ClGeN₃ [No. 11]; r2SCAN (remark: doubtful: it relaxed to a cell whose proportions differ from the given one's by over 8%); enthalpy of formation: 0.18 eV per atom
AlCuInLiSe₄ [No. 82]; HSE06; enthalpy of formation: -0.91 eV per atom
Al₄RuY₅ [No. 123]; PBEsol; enthalpy of formation: -0.42 eV per atom
Bi₂SnTe₄ [No. 166]; LDA (remark: doubtful: it includes the strain energy of another functional's geometry); enthalpy of formation: -0.22 eV per atom [experimental value: formation enthalpy -170.5 kJ/mol (298 K, EMF)]
K₂PbSeTe [No. 11]; PBEsol; enthalpy of formation: -0.80 eV per atom
BCr₂Ga [No. 194]; HSE06; enthalpy of formation: 0.39 eV per atom
Au₄CdLa₂Zn₃ [No. 21]; PBEsol; enthalpy of formation: -0.54 eV per atom
CGe₄Pb [No. 156]; PET-MAD-S 1.6 (machine-learned potential); enthalpy of formation: 0.55 eV per atom
Pt₃Y₂Zn [No. 166]; rVV10; enthalpy of formation: -1.00 eV per atom
BeCd₃Te₅Zn [No. 160]; SOGGA; enthalpy of formation: -0.27 eV per atom
Hf2P2Se [P-3m1]; r2SCAN; enthalpy of formation: -0.93 eV per atom
Cs2TiF4Cl2 [C2/m]; PBEsol; enthalpy of formation: -2.84 eV per atom
Ge₃SiV₄Zr₄ [No. 107]; PBEsol; enthalpy of formation: -0.76 eV per atom
WMoGe4 [C2/m]; HSE06; enthalpy of formation: -0.06 eV per atom
Zn4SSeTe2 [Amm2]; OFR2; enthalpy of formation: -0.62 eV per atom
SrSc2In3 [P4/mmm]; r2SCAN+SOC; enthalpy of formation: -0.52 eV per atom
LaCu2B2C [I4/mmm]; MS-PBEl; enthalpy of formation: -0.22 eV per atom
HgMg₄S₂Se₃ [No. 160]; r2SCAN; enthalpy of formation: -1.28 eV per atom
Ca₂SeTe [No. 187]; rMS-RPBEl; enthalpy of formation: -1.71 eV per atom
CdMgSeTe₂Zn [No. 5]; AM05; enthalpy of formation: -0.60 eV per atom
BiCaLi [No. 139]; PBEsol; enthalpy of formation: -0.71 eV per atom
Rb2AuCl [Fm-3m]; HSE06; enthalpy of formation: -1.06 eV per atom
In₆STe₅ [No. 8]; PBEsol+D3(BJ); enthalpy of formation: -0.28 eV per atom
BaSiS3 [C2/m]; HSE06; enthalpy of formation: -1.47 eV per atom